formula, symmetry, case, functional, calculated electronic band gap [eV]
anti-Ruddlesden–Popper Ca4As2O, -, on the lattice of Ca4P2O, DD-RSH-CAM, 1.99
AgBa2, "P-3m1, trigonal", -, HSE06, 0.00